r2SCAN+rVV10 run on In6Te7 (space group P2_1/m) finished: volume per atom = 31.2 Å^3/atom
DFT (r2SCAN) run on CaNi2Sn (space group Pmma) finished: ΔH_f = -0.33 eV per atom
DFT (r2SCAN) run on LaPd2Ge (space group Pnma) finished: net magnetic moment μ = 0.00 μB per atom
DFT (r2SCAN) run on Pb6(BAs4O16)(AsO4) (space group P-4) finished: volume per atom = 15.9 Å^3/atom
r2SCAN+rVV10 run on (001)-oriented Cd2Sn2SbP3 surface (space group C2) (remark: about 0.5 eV more on a face of like energy) finished: semilocal EA = 4.17 eV, semilocal IP = 4.63 eV
r2SCAN+rVV10 run on BaSm2O4 (space group Pnma) finished: volume per atom = 16.4 Å^3/atom
r2SCAN+rVV10 run on Mn3Zn5 (space group Cmmm) finished: K_0 = 96 GPa
DFT (r2SCAN) run on V3Zn2N (space group P4_132) finished: K_0 = 210 GPa
DFT (PBEsol) run on Ru3Si (space group P4/mmm) finished: net magnetic moment μ = 0.00 μB per atom
r2SCAN+rVV10 run on Au2O(SeO3)2 (space group Pba2) finished: ΔH_f = -0.51 eV per atom
DFT (r2SCAN) run on (021)-oriented ZrAu3 surface (space group Pmmn) finished: surface energy = 1.16 J m⁻²
DFT (r2SCAN) run on ZrWTc2 (space group Fm-3m) finished: G = 119 GPa, tensile modulus = 309 GPa